- Tl2BiSbTe4 (P2/m, monoclinic): HSE calculated bandgap 0.46 eV
- CaMnSi2O6 (C2/c, monoclinic): r2SCAN+U+rVV10 largest local moment 4.21 Bohr magnetons, μ_0M 0.00 T, energy gain of the FM state over the most stable alternative spin configuration -10.6 meV per magnetic atom
- Hf4NiSi (P4/mcc, tetragonal): r²SCAN elongation of the Wulff shape 1, flatness of the equilibrium crystal habit 1.013, area-averaged γ of the equilibrium crystal shape (ECS) 2.11 J/m2, 5 nm particle formation energy -0.224 eV per atom, sphericity of the Wulff shape 0.97
- 2H-zinc sulphide: DD-r2SCANH with spin-orbit coupling calculated bandgap 4.00 eV [experimental value: band gap = 3.91 eV (2H, 2 K, gap at Gamma)]
- Hg2ZnTe3 (Cc, monoclinic): HSE06+D3 enthalpy of formation -0.30 eV per atom
- ZnIn2SiAs4 (110) surface (I-42m, tetragonal): r2SCAN+rVV10 (remark: from the mean of two faces 0.3 eV apart) electron affinity at the semilocal level 4.38 eV, semilocal ionisation potential IP = E_vac − E_V 5.18 eV
- ErFeIr (Imma), (110) surface: r²SCAN surface energy σ 2.05 J/m2
- W6Mo (R-3): r²SCAN magnetization M 0.00 μB/atom
- Na3SnSb3 (201) surface (Cm, monoclinic): r²SCAN adsorption energy of the undissociated H2O molecule with the r²SCAN meta-GGA -0.58 eV
- Ag24Mg7TiF48 (P-1, triclinic): r²SCAN (remark: the magnetic order is undecided) largest local moment 0.53 Bohr magnetons, μ_0M 0.07 T, absolute spin polarisation at the Fermi level 99 %, energy gain of the FM state over the most stable alternative spin configuration 2 meV per magnetic atom
- La4TeS3 (R-3m, rhombohedral): DFT-LDA ρ 6.27 g/cm^3, signed distance to the hull of all other phases (positive above) 9 meV per atom, N(E_F) 0.47 per eV per atom
- Sr2Ga3 (Cmcm): r²SCAN modulus of rigidity 28 GPa, tensile modulus 67 GPa